Computed values

According to DFT (r2SCAN), Ca₂Cu₃AlSi₄ (space group P-4m2, no. 115) has an E_form of -0.41 eV atom⁻¹.
According to r²SCAN+U, NpO(PO₄) (space group Pnma, no. 62) has an E_form of -2.87 eV atom⁻¹.